Calculated properties

According to ωB97X-D3(BJ), gaseous SnF(OH)2 (name: fluorodihydroxotin) has a Sn–F distance of 1.937 angstrom, a Sn–O interatomic distance (central atom to ligand) of 1.957 angstrom, a F–Sn–O angle of 106 ° and a θ(O–Sn–O) of 104 °. At the PBE0-D3(BJ) level, gaseous SnF2 shows a Sn-F bond distance, center to ligand of 1.934 angstrom, an IAO charge on the central Sn of 1.22 e and a Bader charge of the central Sn atom of 1.49 e. At the ωB97X-D3(BJ) level, gaseous SnF4(C2H4) (name: (ethylene)tetrafluorotin) shows a Sn–F interatomic distance (central atom to ligand) of 1.896 angstrom, a shortest distance from the central tin atom to a ligand carbon atom of 2.823 angstrom, a maximum centre-to-ligand Sn–C distance of 2.829 angstrom, a smallest C2H4-Sn-F angle of 76 degrees, a largest C2H4-Sn-F angle of 176 degrees and a F-Sn-F bond angle (min.) of 100 °. At the ωB97X-D3(BJ) level, gaseous SnF(dmamp) (name: (1-dimethylamino-2-methyl-2-propoxo)fluorotin) shows a Sn–F distance of 1.988 angstrom, a Sn–O distance of 2.003 angstrom, a Sn–N distance of 2.360 angstrom, a F–Sn–N angle of 83 °, a F–Sn–O angle of 97 ° and a N–Sn–O angle of 75 °. At the ωB97X-D3(BJ) level, gaseous SnFBr2⁺ (singlet, cation of: dibromofluorotin) shows a Sn–F distance of 1.862 angstrom, a Sn–Br interatomic distance (central atom to ligand) of 2.345 angstrom, a θ(Br–Sn–Br) of 130 ° and a Br–Sn–F angle of 115 °.